Simulation summary

| Crystal | Space group | Theory | Electron density-of-states effective mass [m_e] | Smallest principal value of the conduction-band effective mass tensor [m_e] | m*e along the heaviest axis [m_e] | Energy of the next band above the CBM at the same k-point, relative to the CBM [eV] | Density of states effective mass of holes mdh [m_e] | Smallest principal effective mass of holes [m_e] |
|---|---|---|---|---|---|---|---|---|
| KCrTe | P4/nmm, tetragonal | r²SCAN+rVV10 | 0.18 | 0.19 | 0.19 | 0.93 | 3.34 | 0.68 |
| NaFeSe2 | C2/c, monoclinic | r²SCAN+rVV10 | 5.14 | 3.08 | 8.02 | 0.08 | 5.27 | 0.80 |